Simulation summary

compound; space group; system; measured; method; remark; result
Cd6ZnS2Se5; R3m; -3.6% biaxial strain in the (0001) plane; -; DFT (r2SCAN); -; "directionally averaged hole effective mass (harmonic mean) 0.312 m₀; energy difference ΔE with respect to the unstrained lattice 21.54 meV atom⁻¹; average in-plane stress (σ_xx + σ_yy)/2 (tensile > 0) -3.478 GPa"
PbS; P6₃mc; -; PbS (Fm-3m): hole mass 0.1 m_e (approximate); rev-vdW-DF2; doubtful: the gap is so narrow that the bands may be inverted; directionally averaged hole effective mass (harmonic mean) 0.243 m₀
BeHgSiSe₄; I-4; -; -; MN15-L; -; directionally averaged hole effective mass (harmonic mean) 0.909 m₀
C₈H₃₂N₄O₁₆P₄; I-4; under 1 GPa pressure; -; PBEsol+D3; doubtful; directionally averaged hole effective mass (harmonic mean) 7.888 m₀
Ba₄TiSn₂RuO₁₂; R-3m; -; -; DFT (PBEsol); -; "directionally averaged hole effective mass (harmonic mean) 2.624 m₀; largest on-site spin moment 1.362 μ_B"
HfTiFe₃Sb₂; P1; -; -; DFT (PBEsol); -; "directionally averaged hole effective mass (harmonic mean) 0.779 m₀; E − E(R3m ordering) 20.34 meV atom⁻¹"
CdClI; P2₁/m; -; -; rev-vdW-DF2; -; directionally averaged hole effective mass (harmonic mean) 0.708 m₀
C₂I₄O₂Pt₂; C2/c; -1.5% isotropic strain within the (001) plane; -; optB88-vdW; doubtful; directionally averaged hole effective mass (harmonic mean) 2.177 m₀
Sc₃B₂N₅; I-4m2; -; -; DFT (r2SCAN); doubtful; directionally averaged hole effective mass (harmonic mean) 1.512 m₀
C₆H₆In₂F₂O₄; P-1; under 1 GPa pressure; -; r²SCAN+D3(BJ)-ATM; doubtful; directionally averaged hole effective mass (harmonic mean) 3.182 m₀
SrZnC₂O₆; R-3; -; -; PBEsol+D3; -; directionally averaged hole effective mass (harmonic mean) 2.518 m₀
Yb₂O₂Se; P-3m1; under 3 GPa pressure; -; DFT (r2SCAN); 4f levels left out; "directionally averaged hole effective mass (harmonic mean) 0.593 m₀; VRH shear modulus G 79.26 GPa; Young's modulus E in the Hill approximation 201.1 GPa; C11 239.2 GPa; C12 105.2 GPa"
CdB₂O₄; I4/m; -3.6% strain applied along the [001] axis; -; DFT-LDA; -; "directionally averaged hole effective mass (harmonic mean) 1.415 m₀; energy difference ΔE with respect to the unstrained lattice 17.14 meV atom⁻¹; uniaxial tensile stress (negative in compression) -16.22 GPa"
Ir2Sn2SeS; Pc; +2.4% biaxial strain in the (010) plane, other dimensions held; -; DFT (PBEsol); doubtful; directionally averaged hole effective mass (harmonic mean) 0.338 m₀
wolframite InTaO₄; P2/c; +1% biaxial strain parallel to (001), zero out-of-plane strain; -; DFT (PBEsol); -; "directionally averaged hole effective mass (harmonic mean) 2.017 m₀; energy difference ΔE with respect to the unstrained lattice 2.645 meV atom⁻¹; average in-plane stress (σ_xx + σ_yy)/2 (tensile > 0) 3.879 GPa"
C₆Cl₂N₄S₂; P2₁/c; under 6 GPa pressure; -; rVV10; -; directionally averaged hole effective mass (harmonic mean) 2.409 m₀
Na₂SiSe₃; Cmc2₁; +1% isotropic strain within the (001) plane; -; DFT (PBEsol); -; "directionally averaged hole effective mass (harmonic mean) 0.988 m₀; energy difference ΔE with respect to the unstrained lattice 0.755 meV atom⁻¹; average in-plane stress (σ_xx + σ_yy)/2 (tensile > 0) 0.539 GPa"
Mg₂Hg₃ZnS₆; P3m1; under 1 GPa pressure; -; AM05; -; directionally averaged hole effective mass (harmonic mean) 0.341 m₀
Mg6S2SeTe3; P3m1; -; -; mTASK; -; directionally averaged hole effective mass (harmonic mean) 0.622 m₀
C₈H₄N₂S₂; P2₁/c; -; -; rVV10; -; directionally averaged hole effective mass (harmonic mean) 2.482 m₀
BaLaS₂F; P4/nmm; -; -; DFT (r2SCAN); -; directionally averaged hole effective mass (harmonic mean) 1.718 m₀
corundum-type Mg₄Ta₂O₉; P-3c1; -0.75% isotropic strain within the (0001) plane; -; DFT (r2SCAN); doubtful; directionally averaged hole effective mass (harmonic mean) 1.273 m₀
C14H24Si2; C2/m; at 0.5 GPa; -; r²SCAN+rVV10; doubtful; directionally averaged hole effective mass (harmonic mean) 2.475 m₀
3C-SiC; F-43m; +2% biaxial strain parallel to (111), zero out-of-plane strain; unstrained SiC (3C, F-43m): hole mass 0.45 m_e; DFT (PBEsol); -; "directionally averaged hole effective mass (harmonic mean) 0.504 m₀; energy difference ΔE with respect to the unstrained lattice 14.53 meV atom⁻¹; average in-plane stress (σ_xx + σ_yy)/2 (tensile > 0) 11.07 GPa"
ZnGa₃AsTe₄; P1; constrained to the ZnIn₃AsTe₄ lattice; -; DFT (PBEsol); -; directionally averaged hole effective mass (harmonic mean) 0.182 m₀
Sn₄H₆Cl₁₀Ge₄; P-1; -; -; mBJ; doubtful; directionally averaged hole effective mass (harmonic mean) 7.672 m₀
Li₃TaO₄; Pmn2₁; under 2.5 GPa pressure; -; DFT (PBEsol); -; directionally averaged hole effective mass (harmonic mean) 2.085 m₀
Cu₂HfSSe₂; C2/m; -; -; DFT (PBEsol); -; directionally averaged hole effective mass (harmonic mean) 0.413 m₀
C₁₆H₁₀HgN₄O₂; P-1; under 4 GPa pressure; -; r²SCAN+D3(BJ); -; directionally averaged hole effective mass (harmonic mean) 1.266 m₀
Fr2AsOF5; I4mm; at 1.5 GPa; -; r²SCAN+D3(BJ); doubtful; directionally averaged hole effective mass (harmonic mean) 2.200 m₀
Au2ZnGeS4; Pmn21; -; -; DFT (PBEsol); doubtful; directionally averaged hole effective mass (harmonic mean) 0.724 m₀
BaVAsO₆; P312; -; -; DFT-LDA; -; directionally averaged hole effective mass (harmonic mean) 1.780 m₀